DFT results

Formula	Space group	System	Functional	Result
GeSb2Se2Te2	R3m	-	rev-vdW-DF2	calculated smallest direct gap 0.537 eV
MoN	P3m1	P substituting for N, 1 in 18	LDA	density of states within about 0.4 eV of the Fermi level 0.538 states/eV per atom
(11-20)-oriented PdNiIn3 surface	P3m1	d_slab = 4.4 Å	PBEsol	work function 4.41 eV
(11-20)-oriented MgZnO2 surface	R-3m	d_slab = 4.6 Å	rigid-ion Morse (force field)	surface energy 2.01 J/m2
W2C	Pbcn	-	r²SCAN	density of states within about 0.4 eV of the Fermi level 0.449 states/eV per atom
WMoGeSi3	Cm	gallium replacing germanium (Ga_Ge), doped with 25% gallium	r²SCAN	lattice constant a 8.559 Å; lattice constant b 3.233 Å; lattice constant c 6.467 Å; mean distance from the doped site to its 10 nearest neighbours 2.656 Å; change in volume per atom 0.005 %
(0001)-oriented 4H-germanium surface	P63/mmc	hydrogen-terminated film, 6.7 Å thick	r²SCAN	ionization energy 4.71 eV
elemental silicon (Si)	-	(111) surface plane, hydrogen-terminated film, 18.9 Å thick	r²SCAN	electron affinity 3.81 eV